SiO2(101) (α-cristobalite, single SiOH: 4.9 nm⁻²), surface O atom (bonded to H and Si, and to Ru of the adsorbate; level with the adsorbate-free surface's top heavy atom) beside the adsorbed product of the step O-Ru(EtCp)* + O3 → O-Ru(EtCpO3)* (earlier: Ru(EtCp)(dmpd) binds at O-H and loses dmpd as Hdmpd; dmpd = 2,4-dimethylpentadienyl), surface coverage 0.61 nm⁻² by r²SCAN+rVV10 (remark: the product may have lower forms) => oxygen–hydrogen bond length 0.97 Å, oxygen–silicon bond length 1.66 Å, bond length between surface O and adsorbate Ru 2.42 Å
O vacancy defect near the polar-face SiO2/4H-SiC interface, model no. 3, 0.6 Å into the amorphous SiO2 from interface 2, the C face, (000-1), of 4H-SiC against SiO2, total charge 0, reaction: Si-C + HF → Si-F + H-C by HISS + transition-state theory with a kT/h prefactor (remark: one path at one site in one model; an end point may not be fully relaxed; may include a change elsewhere in the stack; not checked against measurements) => log10(k_forward [s⁻¹]), ZPE included, at 125 °C -19.7, log10(k_forward [s⁻¹]), ZPE included, at 400 °C -6.2, zero-point-corrected log10 of the reverse reaction rate in s⁻¹ at 125 °C -30.7, zero-point-corrected log10 of the reverse reaction rate in s⁻¹ at 400 °C -12.6
fluorinated (-111) facet of m-HfO2 (θ_F = 18.3 nm⁻²), C atom (bonded to N and 2 C; one of 2 alike) of intact adsorbed benzotriazole, surface coverage 0.76 nm⁻² by r²SCAN+rVV10 (remark: the surface is metastable, as it has a lower form; a bond of the surface opens) => carbon–nitrogen bond length 1.36 Å, shortest C-C bond distance 1.40 Å, maximum C–C bond length 1.41 Å, height h above the top non-H atom of the adsorbate-free slab 1.1 Å
Ruddlesden-Popper Sr5Ti4O13 with 1 K for Sr and 1 Ta for Ti in 2 formula units, lowest arrangement found, stress-free, space group C2 by r²SCAN+rVV10 (remark: not checked against measurements) => K effective coordination number 8.8, maximum K displacement from the ideal position 0.10 Å, avg. bond distance for Ti 1.947 Å, length of the shortest bond to any titanium atom 1.837 Å, Ti effective coordination number 5.8, maximum Ti displacement from the ideal position 0.19 Å
GaN (0001) growth surface, 2×2, with N adatoms and H surface coverage, reaction SiH2Cl2(g) + H* → SiH2Cl* + HCl(g) (exchange with a surface group; the molecule's Cl atom bonds to the surface group's H atom, and the rest of the molecule stays on the surface) at a surface N adatom, 1.05 nm² slab cell by r²SCAN+rVV10 (remark: the saddle covers only a later part of the step; the saddle may be that of another motion) => ZPE correction to the activation barrier, measured from the start of the path -0.14 eV, ZPE contribution to the saddle-point energy relative to the separated reactants -0.09 eV
amorphous In-Zn mixed oxide with a molar In-to-Zn ratio of 5:1, O atom (neighbours In at 2.08 Å (which has 5 O), In at 2.12 Å (5 O), In at 2.24 Å (6 O), In at 2.27 Å (6 O); 3.43 Å from the defect) at an O vacancy (charge +2; the missing O was bonded to 4 In; nearest metals In at 2.3 Å, In at 2.5 Å, In at 2.6 Å, In at 2.7 Å and Zn at 3.2 Å), smeared by 1 eV, energy axis anchored to the peak position measured for ZnO by r²SCAN with a full core hole (remark: not checked against measurements; a learned potential made the glass) => O K-edge absorption cross section at the 1st of 3 peaks 1.00 Mb, σ_peak (O K-edge, 2nd of 3 peaks) 0.72 Mb, absolute height of the 3rd of 3 oxygen K-edge absorption peaks 0.53 Mb
gaseous Ir(iPr-amd)(CO)2, name: dicarbonyl(N,N'-diisopropylacetamidinato)iridium by G0W0@ωB97X-D3(BJ)//ωB97X-D3(BJ) (remark: not checked against measurements) => binding energy of occupied level 13, counted from the highest, with levels of like energy grouped 13.8 eV, binding energy of occupied level 14, counted from the highest, with levels of like energy grouped 14.5 eV, binding energy of occupied level 15, counted from the highest, with levels of like energy grouped 14.8 eV, binding energy of occupied level 16, counted from the highest, with levels of like energy grouped 15.1 eV, binding energy of occupied level 17, counted from the highest, with levels of like energy grouped 15.2 eV, binding energy of occupied level 18, counted from the highest, with levels of like energy grouped 15.2 eV
Al vacancy near the interface of SiO2 on the polar faces of Al0.25Ga0.75N, distance into Al0.25Ga0.75N from interface 1 of 5.9 Å, interface 1 being the metal-polar (0001) face of Al0.25Ga0.75N against SiO2, neighbours 4 N by hybrid DFT (HSE06) (remark: one site in one model; a metastable level; the defect moves or rebonds away from this site; not converged with the cell's size; a broken-symmetry spin state; this method missed its lab check; includes rebonding) => Franck–Condon (vertical) charge transition level, +2 → +1, above the Al0.25Ga0.75N valence band edge 2.94 eV, energy gained by relaxing the defect in charge state +1 from the geometry of charge state +2 1.71 eV, ΔQ = (Σ m_i ΔR_i²)^½ between charge states +2 and +1 11.5 amu^½ Å
reaction Mo(PhEt)2* → Mo(PhEt)* + PhEt* on Mo(110) precovered with 0.6 PhEt per nm², 1.75 nm² cell, PhEt: ethylbenzene by harmonic transition-state theory on rev-vdW-DF2 (remark: this method missed its lab check on clean surfaces' barriers; the path may rise further; any barrier to entering the layer is left out; only an estimate, as no saddle converged; may be too fast, as any rise to the separated fragments isn't counted) => log10(reaction probability per collision from the gas) at 300 °C, site blocking by the layer ignored 0.0
hydroxylated α-Al2O3(0001) slab carrying 15.3 bridging OH groups per square nanometer of surface, C atom (in a molecule with no bond to the surface; bonded to 3 H and C; one of 6 alike) of intact adsorbed Ir(acac)3, surface coverage 0.73 nm⁻² by r²SCAN ΔSCF on r²SCAN+rVV10 geometries (remark: its lab check passed, but had no case like this) => binding energy E_b of the carbon 1s level with respect to the vacuum level of the surface without adsorbates (calibrated to one measured line) 289.51 eV
diamond cubic Si, defect pair of the nickel interstitial and a selenium substitutional, charge +1, spin 1/2, about Cs symmetry, nucleus: Si with 3 Si at 2.33 to 2.34 Å and 1 Se at 2.49 Å, with the most spin by PBEsol on HSE06 geometries (remark: probably depends on the cell's size) => Voronoi spin population of the atom 0.105 electrons
single W adatom on bare WC(0001), ending in W by rev-vdW-DF2 (remark: the same calculation in r2SCAN+rVV10 missed its lab check on metal adatoms) => ΔE_ads from the free atom (negative = exothermic) -6.731 eV
amorphous InGaZnO4 with a low mass density of 5.53 g cm⁻³, O atom (bonded to 1 In, 1 Ga and 1 Zn; 2.93 Å from the defect) at an O vacancy with one H 3.2 Å away (charge -1; as H on metal; the missing O was bonded to 3 In and 1 Ga; the metals nearest to the vacant site are Zn at 1.4 Å, In at 1.8 Å, In at 2.3 Å, Ga at 3.0 Å and Ga at 3.5 Å) by LAK on r²SCAN geometries (remark: such values missed their lab check; a learned potential made the glass; metals trap two of the electrons, and in HSE06 such forms are almost never as stable as charge +1; includes a lasting rearrangement of the glass) => NQCC C_Q for ¹⁷O 4.11 MHz
amorphous Ga-Zn oxide (Ga:Zn = 1:1), O atom (of a hydroxyl; neighbours Zn at 2.04 Å (which has 4 O), Zn at 2.08 Å (4 O), Zn at 2.15 Å (4 O); H at 0.983 Å; 0.98 Å from the defect) at interstitial H (charge +1; as a hydroxyl; nearest metals Zn at 2.4 Å, Zn at 2.5 Å, Zn at 2.5 Å, Ga at 3.0 Å and Zn at 3.0 Å), 1 eV broadening, energy scale calibrated to ZnO's measured peak by r²SCAN with half a core hole (remark: not checked against measurements; a learned potential made the glass) => O K-edge peak absorption cross section (single peak) 1.63 Mb
a-Ga2O3, Ga atom (with a share of the trapped electrons; neighbours O at 1.89, 1.92 and 1.98 Å; nearest metal Ga at 2.50 Å; 4.75 Å from the defect) at interstitial H (charge -1; as a hydroxyl; nearest metals Ga at 2.4 Å, Ga at 2.4 Å, Ga at 2.9 Å, Ga at 3.3 Å and Ga at 3.4 Å) by LAK on r²SCAN geometries (remark: such values missed their lab check; a learned potential made the glass; metals trap two of the electrons; includes a lasting rearrangement of the glass) => quadrupole interaction constant C_Q of the ⁷¹Ga nucleus -34.6 MHz, quadrupolar asymmetry parameter η_Q 0.39
hydroxylated hexagonal La2O3(0001), with 10.0 OH per nm², surface O atom (bonded to 5 La; 3.2 Å below the adsorbate-free surface's top heavy atom) beside the adsorbed product of the step O-H* + O-Hf(C5H5)(NMe2)2* → (O)2Hf(C5H5)(NMe2)* + HNMe2 (earlier: HfCp(NMe2)3 binds at O-H and loses NMe2 as HNMe2), coverage 0.83 per nm² by PBEsol ΔSCF on r²SCAN+rVV10 geometries (remark: its lab check passed, but had no case like this; one of several forms of this termination; the surface is metastable, as it has a lower form; the substrate's O line converged slowly; the product may have lower forms; a little less sure, as it converged slowly) => binding energy offset of the oxygen 1s photoemission peak from the substrate's own peak -0.39 eV
(2×1)-reconstructed germanium (100) surface with one chlorine atom bonded to each dimer atom, recoil ejection of Cl from the surface, θ = 25° from the outward normal, φ random over open azimuths, highest atom Cl bound to the surface by 1 Cl-Ge bond, 1.28 nm² cell, T = 0 K by DFT (r2SCAN) (remark: Bader's method divides the host's own bonds unreliably) => average Bader charge on the bonded Ge neighbours prior to recoil 0.48 e
SiC [F-43m], interstitial Li at the Si core of the Lomer edge dislocation, Burgers vector 1/2⟨110⟩, line along ⟨110⟩, glide plane (001), core structure: 5/7 ring, one defect per 12.3 Å of line by HSE06 on r²SCAN geometries (remark: the same calculation in r2SCAN missed its lab check in Si; the crystal between the cell's cores is strongly sheared) => binding energy to the dislocation (positive = attractive) at a Fermi level 0.34 eV above the VBM 1.58 eV, binding energy to the dislocation (positive = attractive) at a Fermi level 2.18 eV above the VBM 1.58 eV
bond-breaking step CH3CH2I* → C2H5* + I* on chlorine-precovered rhodium (111), 6.0 Cl nm⁻², simulation cell of 1.01 nm² in the surface plane by harmonic transition-state theory on rev-vdW-DF2 (remark: this method missed its lab check on clean surfaces' barriers) => log10 k_fwd (s⁻¹) at 200 °C 3.3, log10 k_fwd (s⁻¹) at 300 °C 4.9, log10 k_fwd (s⁻¹) at 400 °C 6.0, log10 k_b (s⁻¹ per site, unit coverages) at 300 °C -1.2
amorphous In-Ga mixed oxide with a molar In-to-Ga ratio of 1:1, O atom (bonded to 3 In and 1 Ga; to 2 In and 1 Ga without the defect; 2.74 Å from the defect) at an O vacancy holding two H (charge 0; as two H on metals; the missing O was bonded to 3 Ga; nearest metals Ga at 1.6 Å, Ga at 2.1 Å, Ga at 2.4 Å, In at 3.3 Å and Ga at 3.4 Å) by HSE06 on r²SCAN geometries (remark: such values missed their lab check; a learned potential made the glass; includes a lasting rearrangement of the glass) => NQCC C_Q for ¹⁷O 3.00 MHz
zinc-blende GaAs [F-43m], tantalum substitutional on gallium, lowest-energy configuration for each charge state by DFT (r2SCAN) => (+2/+1) double donor level above the valence band 0.05 eV, ∂(ε(+2/+1) − E_VBM)/∂P -20 meV/GPa, pressure coefficient of E_C − ε(+2/+1) 130 meV/GPa
AlP (F-43m) at a substitutional Te doping level of 7.6×10²⁰ cm⁻³ (P-site dopant fraction x = 3.12%), periodically repeated neutral dopants, lattice constants fixed at the undoped r2SCAN values, no SOC by DFT (r2SCAN) (remark: not checked against measurements) => VBM energy of the doped crystal relative to the pristine VBM, after alignment at the host cores -0.039 eV, spectral weight retained by the valence band edge 100 %, Te character at the top of the valence band 3.7 %, shift of the conduction band minimum on doping, referenced to the host atomic cores -0.057 eV, retained spectral weight at the conduction band minimum (CBM) 99 %, Te character of the CBM 2.4 %
Y2Si2O7 (amorphous), one H2 molecule, at one cell's bottleneck, in a ring of 3 Y and 3 O atoms, centred 1.86 Å from the nearest atom of the undisturbed glass, closest contact H to O 1.86 Å by r²SCAN+rVV10 (remark: not checked against measurements; a learned potential made the glass; bonds of the glass change; a lower path may be missing) => activation energy for permeation, from the gas phase to the top of the easiest path through the glass 1.43 eV, E_TS − E_min for diffusion (TS: highest point of the easiest path through the glass, min: lowest-energy site) 1.52 eV, ZPE-corrected minus uncorrected permeation barrier 0.21 eV
periclase (MgO), zinc substitutional on magnesium, net magnetization 1 μB (q = +1), 0 μB (q = 0) by hybrid DFT (HSE06) => (+1/0) donor level above the valence band 0.08 eV, (+1/0) donor level below the conduction band 6.46 eV
wurtzite AlN [P63mc], Y on Al's site next to interstitial H, charge 0, spin 1/2, about Cs symmetry, nucleus: H with 2 Al at 2.00 Å, 4 N at 2.04 to 2.28 Å and 1 Y at 2.15 Å, part of the defect and with the most spin by hybrid DFT (HSE06) (remark: this charge is never the stable one) => ¹H isotropic hyperfine coupling constant 1083 MHz, T(¹H) (A∥ = A_iso + 2T) 2.33 MHz, Voronoi spin population of the atom 0.531 electrons, atomic s spin population ρ_s (PAW sphere) 0.284 electrons, atomic p spin population ρ_p (PAW sphere) 0.002 electrons
amorphous Si40O70 (SiOₓ, x = 1.75), reaction Si-Si + HCl → Si-Cl + H-Si of one molecule with one Si-Si bond, for cleavage of one 2.35 Å bond chosen for its low TS energy, with attack on Si bound to 3 O and 1 Si, the leaving-group Si joined to 3 O and 1 Si at 102°, 103° and 132° to the cleaved bond by PBE0-D3(BJ) on r²SCAN+rVV10 geometries (remark: not checked against measurements; the glass is a bond-switching model) => ΔE(free molecule + empty glass → pre-reaction complex) -0.34 eV
β-Si3N4, defect pair of a magnesium substitutional on silicon and a carbon substitutional on nitrogen, charge 0, spin 1/2, on the N site with 3 Si at a mean 1.73 Å, about C1 symmetry, nucleus: C with 1 N at 1.53 Å, 2 Si at 1.91 Å and 1 Mg at 2.27 Å, part of the defect and with the most spin by DD-PBE0 on HSE06 geometries => isotropic ¹³C hyperfine coupling constant 91.2 MHz, ¹³C anisotropic hyperfine parameter b (A∥ = a + 2b) 67.7 MHz, Voronoi spin population of the atom 0.679 electrons
pristine (010) facet of Pnma NiSi (smallest lattice constant b), Cl atom (bonded to Ge, and to Si of the surface) of intact adsorbed GeCl4, surface coverage 0.89 nm⁻² by r²SCAN on r²SCAN+rVV10 geometries (remark: the thin slab distorts; the surface is metastable, as it has a lower form; partly dissociated, with a bond stretched by over 18%; at best metastable, as a reacted form is lower) => Q_Bader of Cl (ground state) -0.65 e, Bader charge of Cl with the core hole (hole charge included) -0.07 e, number of electrons gained by the adsorbate on core-hole formation from Bader analysis, which overestimates the charge transfer 0.57
aqueous cleavage of the Si-Si bond of SiF2-Si on an edge of a ten-atom silicon cage capped with H, as on a (100) face (a cluster model of silicon), by water (helped by NH3), 3 extra explicit H2O, [etchant] = 1 M, associative pathway by ωB97M-V/SMD//B3LYP-D4 (remark: this method missed its lab check) => effective activation Gibbs energy at 25 °C (maximum rise above the lowest preceding minimum, reactants included) 29.2 kJ/mol, lg(k/s⁻¹) per bond from Eyring theory at 25 °C and c(etchant) = 1 mol/L 7.7, log k_2 (Eyring, per bond, k_2 in M⁻¹ s⁻¹, 25 °C, infinite dilution) 7.7
Si_Cu at the Al-terminated θ-CuAl2(001)/Ta-terminated WC-type TaN(0001) coincidence interface, substitution at the most compressed Cu site, coverage one solute per 1.08 nm², 3 and 15 surface cells matched, relative rotation 15°, TaN strained 0.1% and -3.7% by DFT (r2SCAN) (remark: not checked against measurements; an idealized interface, with no sites tried inside the TaN) => E_seg relative to a substitutional site in bulk CuAl2 (negative if bound) -0.20 eV
2H-MoS2 [P6_3/mmc], defect pair of a sulfur vacancy and a niobium substitutional on molybdenum, 2H polytype, at the measured lattice, charge -1, atom: Nb with 5 S at 2.41 to 2.43 Å and 2 Mo at 3.09 Å, part of the defect by HSE06 ΔSCF on r²SCAN geometries (remark: such values missed their lab check, which had only other elements) => Nb 3d XPS chemical shift vs. Nb on the Mo site (q = -1) 0.06 eV
galena (PbS), tungsten substitutional on lead by hybrid DFT (HSE06) (remark: spin-orbit coupling matters here, and is left out; less sure for a partly filled d or f shell; a charge may not be stable; this method missed its lab check) => (+4/+3) transition level above the valence band 0.23 eV, (+4/+3) transition level below the conduction band 0.57 eV, (+3/+2) triple donor level above the valence band 0.35 eV, (+3/+2) triple donor level below the conduction band 0.46 eV, (+2/+1) double donor level above the valence band 0.53 eV, (+2/+1) double donor level below the conduction band 0.28 eV